DFT results

LAK on r2SCAN geometries predicts that an O atom (bonded to 2 In, 1 Ga and 1 Zn; 3.22 Å from the defect) at an O vacancy (charge 0; the missing O was bonded to 1 In, 1 Ga and 1 Zn; nearest metals Zn at 2.2 Å, In at 2.2 Å, Ga at 2.6 Å, Zn at 3.2 Å and Zn at 3.3 Å) in amorphous InGaZnO4 of low density (5.53 g/cm³) (remark: such values missed their lab check; a learned potential made the glass; it may ionize in a larger cell) has a nuclear quadrupole coupling constant C_Q of ¹⁷O of -2.89 MHz.